{"compound": "Hf₃WAl₈", "space_group": "R3m, rhombohedral", "system": "lead-for-aluminum substitution (PbAl) (site 2 of 4), substituted fraction x = 1/32", "method": "optB88-vdW", "remark": "doubtful: it includes the strain energy of another functional's geometry", "energy of substitution [eV]": 3.16}
{"compound": "monoclinic WAs2 (tungsten diarsenide)", "space_group": "C2/m, No. 12", "system": "Br substitutional on As (6-fold site), 1 in 24", "method": "r2SCAN meta-GGA", "energy of substitution [eV]": 2.15}
{"compound": "Cs₂NbClI₅", "space_group": "I4mm, tetragonal", "system": "fluorine-for-chlorine substitution (FCl), substituted fraction x = 1/4", "method": "DFT (PBEsol)", "energy of substitution [eV]": -1.88}
{"compound": "Sr₄Au₃Bi", "space_group": "I4/mmm, tetragonal", "system": "palladium-for-gold substitution (PdAu) (site 1 of 2), substituted fraction x = 1/15", "method": "r²SCAN+rVV10", "energy of substitution [eV]": 0.71}
{"compound": "BaZn₂", "space_group": "Imma, orthorhombic", "system": "strontium-for-barium substitution (SrBa), substituted fraction x = 1/8", "method": "DFT (PBEsol)", "energy of substitution [eV]": -0.05}
{"compound": "Ag₂MnSnS₄", "space_group": "I-42m, tetragonal", "system": "aluminum-for-tin substitution (AlSn), substituted fraction x = 1/4", "method": "PET-OMat-S (machine-learned potential)", "energy of substitution [eV]": -1.54}
{"compound": "Bi₂Se₃O₁₀", "space_group": "C2/c, monoclinic", "system": "antimony-for-selenium substitution (SbSe) (3-fold site), substituted fraction x = 1/6", "method": "AM05", "remark": "doubtful: it includes the strain energy of another functional's geometry", "energy of substitution [eV]": -0.22}
{"compound": "Co₃Cu₂", "space_group": "Cm, monoclinic", "system": "platinum-for-copper substitution (PtCu) (next to 10 Co and 2 Cu), substituted fraction x = 1/12", "method": "r2SCAN meta-GGA", "energy of substitution [eV]": -0.65}
{"compound": "La2TiRh4Si3", "space_group": "C222", "system": "As substituting for Si (4-fold site), 1 in 9", "method": "r²SCAN+SOC", "remark": "doubtful: it includes the strain energy of another functional's geometry", "energy of substitution [eV]": -0.23}
{"compound": "Ba₄Ta₂O₉", "space_group": "P6₃/m, hexagonal", "system": "selenium-for-oxygen substitution (SeO) (4-fold site), substituted fraction x = 1/18", "method": "vdW-DF2", "remark": "doubtful: it includes the strain energy of another functional's geometry", "energy of substitution [eV]": 3.00}
{"compound": "CV₂", "space_group": "P-3m1, trigonal", "system": "bismuth-for-vanadium substitution (Bi_{V}), substituted fraction x = 1/18", "method": "r2SCAN meta-GGA", "energy of substitution [eV]": 5.39}
{"compound": "SrAu₈Ag₃", "space_group": "Cm, monoclinic", "system": "zinc-for-silver substitution (ZnAg) (next to 3 Ag, 12 Au and 1 Sr), substituted fraction x = 1/9", "method": "MACE-MPA-0 (machine-learned potential)", "energy of substitution [eV]": 0.04}
{"compound": "stannic sulfide (SnS₂)", "space_group": "R-3m, rhombohedral", "system": "titanium-for-tin substitution (TiSn) (site 1 of 2), substituted fraction x = 1/12", "method": "DFT-LDA", "energy of substitution [eV]": -2.23}
{"compound": "TaW₂MoP₄", "space_group": "P3m1, trigonal", "system": "antimony-for-phosphorus substitution (SbP) (next to 3 Mo and 3 W), substituted fraction x = 1/16", "method": "DFT (PBEsol)", "energy of substitution [eV]": 2.96}
{"compound": "L12 Pt₃Sn", "system": "calcium-for-tin substitution (CaSn), substituted fraction x = 1/8", "method": "rev-vdW-DF2", "remark": "doubtful: it includes the strain energy of another functional's geometry", "energy of substitution [eV]": -1.06}
{"compound": "La2Ni3IrSn4", "space_group": "C222", "system": "Pb substituting for Sn (site 2 of 3), 1 in 12", "method": "BEEF-vdW", "remark": "doubtful: it includes the strain energy of another functional's geometry", "energy of substitution [eV]": 0.84}
{"compound": "TiRh3In2", "space_group": "P4/mmm", "system": "Ta substituting for Ti, 1 in 4", "method": "SevenNet-0 (machine-learned potential)", "energy of substitution [eV]": 0.85}
{"compound": "BaMg₂P₂", "space_group": "I4/mmm, tetragonal", "system": "selenium-for-phosphorus substitution (SeP), substituted fraction x = 1/18", "method": "r²SCAN+D3(BJ)-ATM", "remark": "doubtful", "energy of substitution [eV]": -0.56}
{"compound": "CdSe", "space_group": "Pmmn", "system": "As substituting for Se (site 1 of 2), 1 in 12", "method": "HSE06 hybrid DFT", "remark": "doubtful: it includes the strain energy of another functional's geometry", "energy of substitution [eV]": 2.38}
{"compound": "Ta3Mo2", "space_group": "R-3m", "system": "Ti substituting for Ta (next to 7 Mo and 7 Ta), 1 in 21", "method": "DFT (PBEsol)", "energy of substitution [eV]": 0.15}
{"compound": "tantalum(IV) selenide (TaSe₂)", "space_group": "P-6m2, hexagonal", "system": "sodium-for-tantalum substitution (NaTa) (site 3 of 3), substituted fraction x = 1/12", "method": "BEEF-vdW", "energy of substitution [eV]": 1.72}
{"compound": "C40 moly disilicide", "system": "gadolinium-for-molybdenum substitution (GdMo), substituted fraction x = 1/9", "method": "DFT (PBEsol)", "energy of substitution [eV]": 2.16}
{"compound": "Zr₂AgS₄", "space_group": "I4₁/amd, tetragonal", "system": "scandium-for-zirconium substitution (ScZr), substituted fraction x = 1/8", "method": "mBEEF", "remark": "doubtful: it includes the strain energy of another functional's geometry", "energy of substitution [eV]": -1.09}
{"compound": "Nb₃B₄", "space_group": "C2/m, monoclinic", "system": "cadmium-for-niobium substitution (CdNb) (7-fold site), substituted fraction x = 1/15", "method": "TM", "remark": "doubtful: it includes the strain energy of another functional's geometry", "energy of substitution [eV]": 3.86}
{"compound": "Zr2N2Se", "space_group": "P63/mmc", "system": "P substituting for N, 1 in 16", "method": "r²SCAN+D3(BJ)-ATM", "energy of substitution [eV]": 4.07}
{"compound": "β-trisilicon tetranitride", "system": "iridium-for-silicon substitution (IrSi), substituted fraction x = 1/18", "method": "HSE06 hybrid DFT", "energy of substitution [eV]": 7.66}
{"compound": "Cs4Cu2SbBi", "space_group": "Amm2", "system": "Hg substituting for Cu, 1 in 8", "method": "DFT (PBEsol)", "remark": "doubtful", "energy of substitution [eV]": -0.18}
{"compound": "L12 VPt₃", "system": "strontium-for-vanadium substitution (Sr_{V}), substituted fraction x = 1/8", "method": "HSE06 hybrid DFT", "energy of substitution [eV]": 3.03}
{"compound": "W₂Mo", "space_group": "C2/m, monoclinic", "system": "tantalum-for-tungsten substitution (TaW) (next to 6 Mo and 2 W), substituted fraction x = 1/16", "method": "vdW-DF-C09", "remark": "doubtful: it includes the strain energy of another functional's geometry", "energy of substitution [eV]": -0.55}
{"compound": "ZrCoSi₂", "space_group": "Immm, orthorhombic", "system": "vanadium-for-zirconium substitution (14-fold site), substituted fraction x = 1/8", "method": "PET-OMat-S (machine-learned potential)", "energy of substitution [eV]": 2.65}
{"compound": "BaAgTeF", "space_group": "P4/nmm, tetragonal", "system": "zinc-for-silver substitution (ZnAg), substituted fraction x = 1/8", "method": "WC", "remark": "doubtful: it includes the strain energy of another functional's geometry", "energy of substitution [eV]": 1.25}
{"compound": "K2NiF4-type distrontium titanate", "system": "copper-for-titanium substitution (CuTi), substituted fraction x = 1/5", "method": "r2SCAN meta-GGA", "energy of substitution [eV]": 9.96}